DFT results

PET-OMat-S (machine-learned potential) gives La2S2Te (space group #164) an arithmetic mean of the Voigt and Reuss shear moduli of 21.76 GPa, a modulus of elasticity (Hill average) of 57.44 GPa, an elastic stiffness constant C11 of 80.36 GPa, an elastic stiffness constant C12 of 48.75 GPa, an elastic stiffness constant C13 of 35.27 GPa and an elastic stiffness constant C33 of 80.32 GPa.
HSE06 hybrid DFT predicts that C10H8I2N2Ni (space group #15) (same cell size and shape as C10H8I2N2Pt) has a theoretical energy gap of 2.32 eV.